Crystal  Space group  Functional  Result
monoclinic niobium palladium telluride NbPd₃Te₃  P2₁/m  r²SCAN+rVV10  density ρ 8.73 g/cm3; energy above the convex hull of competing phases 39 meV per atom; crystal binding energy relative to isolated atoms 4.37 eV atom⁻¹; density of states at the Fermi level 0.42 per eV per atom
triclinic uranium nitride U₃N₅  P-1  r2SCAN  theoretical min. direct gap 0.16 eV